Computed values

Task: estimate the r²SCAN result for tetragonal Mg<sub>3</sub>Pt<sub>4</sub>Zr (#123).
Answer: calculated band gap including spin-orbit coupling 0.00 eV